Simulation summary

| Compound | Symmetry | Case | Theory | Quadrupole coupling eQVzz/h of ⁶⁷Zn [MHz] | Field-gradient asymmetry η | Net spin on the atom (in its Voronoi cell) [electrons] | Net s spin on the atom (in its PAW sphere) [electrons] | Net p spin on the atom (in its PAW sphere) [electrons] | Net d spin on the atom (in its PAW sphere) [electrons] |
|---|---|---|---|---|---|---|---|---|---|
| wurtzite ZnO | P6$_3$mc, #186 | silver-lithium pair (Ag$_\text{Zn}$–Li$_\text{i}$), charge +1, spin 1/2, about Cs symmetry, nucleus: Zn with 4 O at 1.95 to 1.99 Å, 2.97 Å from the atom with the most spin, mean of 2 alike | HSE06 hybrid DFT | -8.09 | 0.68 | 0.004 | -0.002 | -0.002 | 0.007 |